{"formula": "non-crystalline HfO2 with 6.7 surface OH groups per square nanometer", "case": "reaction [C2H5O]* + Hf(NEtMe)4 → NEtMe* + [C2H5O]Hf(NEtMe)3 (Hf(NEtMe)4 = tetrakis(ethylmethylamido)hafnium) at a full inhibitor layer of ethanol (bound by EtOH + OH* → C2H5O* + H2O; 5.9 per nm²), supercell area of 1.19 nm²", "xc": "r2SCAN+rVV10", "remark": "not checked against measurements; one patch of a glass that a learned potential made", "reaction energy to the adsorbed products, relative to the separated reactants [eV]": -0.18, "reaction energy including product desorption, relative to the separated reactants [eV]": 0.41}